{"formula": "cubic Cu1 Fe1 Mn6", "sg": "Pm-3, cubic", "xc": "PBE", "remark": "doubtful", "lattice parameter a [Å]": 4.424}